| Crystal | Symmetry | Theory | Remark | Heat of formation [eV/atom] |
|---|---|---|---|---|
| WSn2S5Te | P3m1 | rVV10 | - | -0.31 |
| Pb₃GeSe₄ | #166 | SOGGA11 | - | -0.40 |
| Na3IF2 | P-3m1 | HSE06 | - | -2.17 |
| Mn₂Pb | #194 | PBEsol | - | 0.57 |
| Tl₂Ga₂AlSb₅ | #160 | AM05 | doubtful: it includes the strain energy of another functional's geometry | 0.02 |
| CaAlLaAg | #99 | r2SCAN+SOC | - | -0.29 |
| Y₂SnSe | #166 | HSE06 | doubtful: it includes the strain energy of another functional's geometry | -1.42 |
| Zr₃Nb₃C₄ | #5 | optPBE-vdW | - | -0.65 |